Calculated properties

formula  space group  case  functional  cell length a [Å]  cell parameter along the c axis [Å]  ρ [g/cm3]  avg. NN distance r_NN [Å]  shortest Ga–neighbor distance in the first coordination shell [Å]  longest center-to-vertex distance in the Ga coordination polyhedron [Å]
ordered CuIn₀.₅Ga₀.₅O₂  P3̄m1  at p = 3 GPa  DFT (PBEsol)  3.107  11.53  6.473  1.890  2.032  2.032